Calculated properties

[rVV10] C6H4F8N2O6 (P-1), at 2 GPa (remark: doubtful: the cell isn't fully relaxed): hole mass (harmonic mean over directions) = 6.410 m_e
[PBEsol] Li2BeSiTe4 (P1), +4.5% equibiaxial strain in (001): hole mass (harmonic mean over directions) = 0.636 m_e, energy relative to the unstrained cell = 9.443 meV/atom, mean in-plane stress, positive in tension = 1.250 GPa
[PBEsol] SrCa2Te3 (C2/c): hole mass (harmonic mean over directions) = 0.309 m_e, energy relative to the Immm order = -0.424 meV/atom
[OFR2] AgZnAsO4 (I-4) (remark: doubtful): hole mass (harmonic mean over directions) = 2.084 m_e
[TASK] Pb3Be3S2Se4 (Cm): hole mass (harmonic mean over directions) = 0.721 m_e
[rVV10] FeN3O3Br (P63mc), external pressure of 1 GPa (remark: doubtful): hole mass (harmonic mean over directions) = 2.914 m_e
[TPSS] Ge3SeTe2 (Pmmn): hole mass (harmonic mean over directions) = 0.161 m_e
[r2SCAN+D3(BJ)] Bi3SbSTe5 (R3m): hole mass (harmonic mean over directions) = 0.844 m_e
[HSE06] InVO4 (I41/a), +4.5% shear deformation between [100] and [001] (remark: doubtful): hole mass (harmonic mean over directions) = 1.757 m_e
[HSE06] Ruddlesden-Popper Ba2ZrO4 (I4/mmm), +3% shear strain between [001] and [100] (remark: doubtful): hole mass (harmonic mean over directions) = 1.492 m_e
[r2SCAN] MgZn7S5Se3 (P3m1): hole mass (harmonic mean over directions) = 0.450 m_e
[TASK] LiYbTe2 (Fd-3m): hole mass (harmonic mean over directions) = 0.416 m_e
[HSE06+D3] C5H9NO6S (P-1), under uniaxial strain of +3% in the [001] direction (remark: doubtful): hole mass (harmonic mean over directions) = 8.540 m_e
[PBEsol] MgBe3Ge4P8 (C2), -1.5% equibiaxial strain in (001): hole mass (harmonic mean over directions) = 0.310 m_e, energy relative to the unstrained cell = 4.858 meV/atom, mean in-plane stress, positive in tension = -2.774 GPa
[r2SCAN+rVV10] C6H10Cl4N4Pt (P-1), external pressure of 1.5 GPa (remark: doubtful): hole mass (harmonic mean over directions) = 3.412 m_e
[WC] Pb2MgMoO6 (C2/m) (remark: doubtful): hole mass (harmonic mean over directions) = 0.657 m_e
[PBEsol] Al7PAs6 (R3m): hole mass (harmonic mean over directions) = 0.259 m_e
[r2SCAN+D3(BJ)] GeBr4 (I-42m), external pressure of 6 GPa (remark: doubtful): hole mass (harmonic mean over directions) = 0.675 m_e
[rVV10] C3H3N7S3 (P-1), external pressure of 4.5 GPa (remark: doubtful: the gap is so narrow that the bands may be inverted): hole mass (harmonic mean over directions) = 1.783 m_e
[mBJ] ordered InP0.5As0.5 (Pm): hole mass (harmonic mean over directions) = 0.189 m_e
[GAM] LaInWO6 (P312) (remark: doubtful): hole mass (harmonic mean over directions) = 3.051 m_e
[r2SCAN] BaCaMg4As4 (Cmmm) (remark: doubtful): hole mass (harmonic mean over directions) = 0.450 m_e
[GLLB-SC] C4H6I2N2Zn (Cmcm), at 2 GPa (remark: doubtful): hole mass (harmonic mean over directions) = 0.835 m_e
[PBEsol] MnCN2 (P-6m2) (remark: doubtful: the gap is so narrow that the bands may be inverted): hole mass (harmonic mean over directions) = 0.838 m_e
[r2SCAN] ScSbSe3, sheet: hole mass (harmonic mean over directions) = 0.416 m_e
[LDA] C18H16Cl2N4Pd (P-1), external pressure of 1.5 GPa (remark: doubtful): hole mass (harmonic mean over directions) = 5.355 m_e
[PBEsol] MoWN4 (P-6m2), +1% biaxial strain in the (11-20) plane: hole mass (harmonic mean over directions) = 0.421 m_e, energy relative to the unstrained cell = 4.883 meV/atom, mean in-plane stress, positive in tension = 8.505 GPa
[PBEsol] ordered Mg0.4Cd0.2Zn0.4Se (I-4m2), under uniaxial strain of +3.6% in the [100] direction: hole mass (harmonic mean over directions) = 0.354 m_e, energy relative to the unstrained cell = 5.150 meV/atom, uniaxial stress, positive in tension = 1.870 GPa
[WC] Li4HF3 (Pm-3m), under uniaxial strain of +0.75% in the [111] direction: hole mass (harmonic mean over directions) = 2.124 m_e, energy relative to the unstrained cell = 0.209 meV/atom, uniaxial stress, positive in tension = 1.067 GPa
[LAK] Pb2TiSnO6 (Pmm2): hole mass (harmonic mean over directions) = 0.634 m_e
[r2SCAN] CsNaPdSe2 (Imm2): hole mass (harmonic mean over directions) = 0.930 m_e
[rVV10] C20H19NO4 (P-1), -1.2% equibiaxial strain in (010) (remark: doubtful): hole mass (harmonic mean over directions) = 4.234 m_e